Simulation summary

Q: What does mBEEF give for Sr4ZrPb3O12 [P-1] (remark: doubtful: it includes the strain energy of another functional's geometry)?
A: The excess enthalpy over a mechanical mixture of Pnma SrZrO₃ and Pnma SrPbO₃ is 2.706 meV per atom.

Task: estimate the mBEEF result for O12 Pb1 Sr4 Zr3 [P-1] (remark: doubtful: it includes the strain energy of another functional's geometry).
Answer: excess enthalpy over a mechanical mixture of Pnma SrZrO₃ and Pnma SrPbO₃ 1.833 meV per atom